DFT results

We ran r²SCAN+rVV10 with dielectric-dependent hybrid r²SCAN band edges on a Ga2AsP (001) (P-4m2) [zincblende (100)]/ZnSnP2 (100) (I-42d) stack, lattice match 4 (remark: not checked against measurements) and found that its E_v(Ga2AsP) - E_v(ZnSnP2) is 0.07 eV and its E_c(Ga2AsP) - E_c(ZnSnP2) is 0.14 eV. When an AlAs (100) (F-43m)/ZnSnAs2 (100) (I-42d) stack, lattice match 3 is calculated with r²SCAN+rVV10 with dielectric-dependent hybrid r²SCAN band edges (remark: not checked against measurements), the E_v(AlAs) - E_v(ZnSnAs2) is -0.83 eV and the E_c(AlAs) - E_c(ZnSnAs2) is 0.78 eV. When a ZnSnSb2 (100) (I-42d)/CuInTe2 (001) (I-42d) stack, lattice match 2 is calculated with r²SCAN+rVV10 with dielectric-dependent hybrid r²SCAN band edges (remark: not checked against measurements), the E_v(ZnSnSb2) - E_v(CuInTe2) is 0.07 eV and the E_c(ZnSnSb2) - E_c(CuInTe2) is -0.39 eV. We ran r²SCAN+rVV10 with dielectric-dependent hybrid r²SCAN band edges on a MgGeAs2 (001) (I-42d)/AlInAs2 (001) (P-4m2) [zincblende (100)] stack (remark: not checked against measurements) and found that its E_v(MgGeAs2) - E_v(AlInAs2) is 0.00 eV and its E_c(MgGeAs2) - E_c(AlInAs2) is 0.09 eV. We ran r²SCAN+rVV10 with HSE06 band edges on a Bi2SiO5 (100) (Cmc21)/Sr2TiO4 (001) (I4/mmm) stack (remark: this method missed its lab check) and found that its E_v(Bi2SiO5) - E_v(Sr2TiO4) is -0.10 eV and its E_c(Bi2SiO5) - E_c(Sr2TiO4) is 0.01 eV. When a NdPdBi (110) (F-43m)/BiSe2 (100) (C2/m) stack is calculated with r²SCAN+rVV10 with HSE06 band edges (remark: 4f levels left out), the E_v(NdPdBi) - E_v(BiSe2) is 0.70 eV and the E_c(NdPdBi) - E_c(BiSe2) is 0.15 eV. When a CdSnAs2 (100) (I-42d)/InAs (100) (F-43m) stack, lattice match 3 is calculated with r²SCAN+rVV10 with HSE06 band edges (remark: not checked against measurements), the E_v(CdSnAs2) - E_v(InAs) is 0.08 eV and the E_c(CdSnAs2) - E_c(InAs) is -0.02 eV. When a MgF2 (100) (P42/mnm)/Bi2Te3 (0001) (R-3m) stack is calculated with r²SCAN+rVV10 with HSE06 band edges, the E_v(MgF2) - E_v(Bi2Te3) is -6.15 eV and the E_c(MgF2) - E_c(Bi2Te3) is 3.40 eV. When a Sb2TeSe2 (0001) (R3m)/CuAlTe2 (110) (I-42d) stack is calculated with r²SCAN+rVV10 with HSE06 band edges (remark: this method missed its lab check), the E_v(Sb2TeSe2) - E_v(CuAlTe2) is -0.12 eV. We ran r²SCAN+rVV10 with HSE06 band edges on P-4m2 HgCdTe2(001) [zincblende (100)] on Pnma Ca2Si(100) (remark: this method missed its lab check) and found that its E_v(HgCdTe2) - E_v(Ca2Si) is -0.31 eV and its E_c(HgCdTe2) - E_c(Ca2Si) is -0.61 eV. We ran r²SCAN+rVV10 with HSE06 band edges on a MgF2 (101) (P42/mnm)/NbBO4 (110) (I41/amd) stack and found that its E_v(MgF2) - E_v(NbBO4) is -3.08 eV and its E_c(MgF2) - E_c(NbBO4) is 2.25 eV. When a MgSiAs2 (001) (I-42d)/AlGaAs2 (001) (P-4m2) [zincblende (100)] stack, lattice match 3 is calculated with r²SCAN+rVV10 with HSE06 band edges (remark: not checked against measurements), the E_v(MgSiAs2) - E_v(AlGaAs2) is -0.12 eV and the E_c(MgSiAs2) - E_c(AlGaAs2) is -0.11 eV. We ran r²SCAN+rVV10 with HSE06 band edges on a Cu2O (110) (Pn-3m)/SnS (100) (Pnma) stack (remark: this method missed its lab check) and found that its E_v(Cu2O) - E_v(SnS) is -0.11 eV. When a GeTe (11-20) (R3m)/CuGaTe2 (110) (I-42d) stack is calculated with r²SCAN+rVV10 with HSE06 band edges (remark: this method missed its lab check), the E_v(GeTe) - E_v(CuGaTe2) is 0.37 eV and the E_c(GeTe) - E_c(CuGaTe2) is -0.23 eV. When a BaTiO3 (100) (Amm2)/Ca4Al6O13 (100) (I-43m) stack is calculated with r²SCAN+rVV10 with HSE06 band edges, the E_v(BaTiO3) - E_v(Ca4Al6O13) is 0.28 eV and the E_c(BaTiO3) - E_c(Ca4Al6O13) is -1.80 eV. We ran r²SCAN+rVV10 with HSE06 band edges on a Bi2GeTe4 (0001) (R-3m)/Ag2BaS2 (0001) (P-3m1) stack (remark: this method missed its lab check) and found that its E_v(Bi2GeTe4) - E_v(Ag2BaS2) is -0.04 eV and its E_c(Bi2GeTe4) - E_c(Ag2BaS2) is -1.92 eV.